| crystal | symmetry | functional | result |
|---|---|---|---|
| FrNiInF$_6$ | Imma | r²SCAN+U | electron effective mass 0.55 m_e |
| VCo$_2$Rh | P4/mmm | r²SCAN | mean Bader charge (V) 1.16 e; mean Bader charge (Co) -0.14 e; mean Bader charge (Rh) -0.88 e |
| Mg$_3$Zn$_2$Ga$_3$ | Cmcm | r²SCAN | nearest neighbours (Zn–Ga) 2.49 Å; nearest neighbours (Mg–Ga) 2.81 Å |
| CrNiGe | P$\bar{6}$2m | r²SCAN | plasma frequency 1.98 eV; rms Fermi velocity 2.45 ×10⁵ m/s; resistivity times mean free path 32.7 ×10⁻¹⁶ Ω m²; lowest plasma frequency 1.56 eV; highest plasma frequency 2.63 eV; resistivity times mean free path along best axis 19.7 ×10⁻¹⁶ Ω m² |
| SrMgAl | C2/m | r²SCAN | states at the Fermi level per eV per atom of its element (Sr 4d) 0.69; states at the Fermi level per eV per atom of its element (Al 3p) 0.81 |
| CaMn$_3$O$_6$ | P2$_1$/c | r²SCAN+U | distance to the next valence band of its spin 0.00 eV |
| K3AcSb2O6 | P-3m1 | r²SCAN shifted to the HSE06 gap | onset of direct absorption at 1 per μm 4.44 eV; theoretical onset above band gap 0.35 eV; onset of direct absorption at 10 per μm 4.48 eV; direct absorption at 589 nm 0.00 per μm; efficiency of an ideal solar cell 0.5 μm thick by direct absorption 0.0 % |
| LaAu2Zn3 | P6/mmm | r²SCAN | states at the Fermi level 0.52 per eV per atom |